Within r2SCAN shifted to the HSE06 gap, CsLiZn2H6 (#15) is found to have a long-wavelength refractive index of 1.70, an optical dielectric constant of 2.89, an index of refraction at 589 nm of 1.74, a long-wavelength birefringence of 0.055, a birefringence Δn at 589 nm of 0.066 and an Abbe number V_d of 25.
Within r2SCAN meta-GGA, La8CuAl2 (#12) is found to have a modulus of rigidity of 14.9 GPa, a Young's modulus of 39.3 GPa, a transverse contraction ratio of 0.32, a crystal density of 6.03 g cm⁻³, a K of 34.8 GPa and an A^U of 1.4.
NdBi2O4Br (#123) was studied in r2SCAN meta-GGA, where its electron DOS mass m_de equals 0.30 m_0, its effective density of states at the conduction band edge at room temperature equals 4.1e+18 cm⁻³, its energy separation to the next conduction band equals 2.00 eV, its m_h equals 1.1 m_0, its hole density-of-states effective mass equals 2.0 m_0 and its 300 K effective density of valence-band states N_V equals 7.3e+19 cm⁻³.
Within r2SCAN+U, Cs2NpO2Br4 (#12) is found to have a shortest Np–O bond length of 1.75 angstrom, a shortest Np–Br bond length of 2.83 angstrom and a shortest Cs–O bond length of 3.50 angstrom.